Calculations on gaseous Te(vinyl)Cl (name: chloro(vinyl)tellurium) with PBE0-D3(BJ)//ωB97X-D3(BJ) (remark: not checked against measurements) yield a vertical ionization energy of 8.16 eV, an adiabatic ionization energy of 8.11 eV, an electron affinity (vertical) of 0.63 eV, an electron affinity (adiabatic) of 1.65 eV and a VDE of the anion of 2.67 eV.
Calculations on gaseous P(NMe2)3 (name: tris(dimethylamino)phosphine) with PBE0-D3(BJ)//ωB97X-D3(BJ) (remark: not checked against measurements) yield a vertical ionization energy of 7.34 eV and an adiabatic ionization energy of 6.53 eV.
Calculations on gaseous SiHF3 (name: trifluorosilane) with B2GP-PLYP-D3(BJ)//ωB97X-D3(BJ) yield a vertical ionization energy of 14.39 eV and an adiabatic ionization energy of 12.81 eV.
Calculations on gaseous SiMe3(iPr) (name: isopropyltrimethylsilane) with r2SCAN-D4//ωB97X-D3(BJ) (remark: not checked against measurements) yield a vertical ionization energy of 9.12 eV and an adiabatic ionization energy of 8.15 eV.
Calculations on gaseous Mn(EtCp) (name: (ethylcyclopentadienyl)manganese) with B2GP-PLYP-D3(BJ)//ωB97X-D3(BJ) yield a vertical ionization energy of 6.78 eV.
Calculations on gaseous BiI3 (name: bismuth triiodide) with ωB97M-V//ωB97X-D3(BJ) (remark: not checked against measurements) yield a vertical ionization energy of 9.10 eV, an adiabatic ionisation energy to the rearranged cation of 8.84 eV and an electron affinity (adiabatic) of 2.60 eV.
With r2SCAN-D4//ωB97X-D3(BJ), we obtain for gaseous tBuOH (name: tert-butanol) (remark: this method's mean absolute error is over its lab check's limit) a vertical ionization energy of 9.83 eV.
With CCSD(T)//ωB97X-D3(BJ), we obtain for gaseous ZrF2(NH2) (name: amidodifluorozirconium) (remark: not checked against measurements) a vertical ionization energy of 7.24 eV, an adiabatic ionization energy of 7.10 eV, an electron affinity (vertical) of 0.70 eV, an electron affinity (adiabatic) of 0.75 eV and a VDE of the anion of 0.76 eV.
With PBE0-D3(BJ)//ωB97X-D3(BJ), we obtain for gaseous Htriaz (name: 1,3-diisopropyltriazene) a vertical ionization energy of 8.37 eV.
With PBE0-D3(BJ)//ωB97X-D3(BJ), we obtain for gaseous TiMeF3 (name: trifluoro(methyl)titanium) (remark: not checked against measurements) a vertical ionization energy of 11.14 eV, an adiabatic ionization energy of 10.19 eV, an electron affinity (vertical) of 0.46 eV, an electron affinity (adiabatic) of 1.21 eV and a VDE of the anion of 1.97 eV.
Calculations on gaseous InH2(NH3) (name: amminedihydridoindium) with PBE0-D3(BJ)//ωB97X-D3(BJ) (remark: not checked against measurements) yield a vertical ionization energy of 6.55 eV, an adiabatic ionization energy of 5.62 eV, an electron affinity (vertical) of 0.27 eV, an AEA (anion consists of loosely bound fragments) of 0.98 eV and a VDE of the anionic complex of weakly interacting fragments of 1.82 eV.
With ωB97M-V//ωB97X-D3(BJ), we obtain for gaseous SnH (name: tin monohydride) (remark: not checked against measurements) a vertical ionization energy of 7.27 eV, an adiabatic ionization energy of 7.27 eV, an electron affinity (vertical) of 1.06 eV, an electron affinity (adiabatic) of 1.08 eV and a VDE of the anion of 1.08 eV.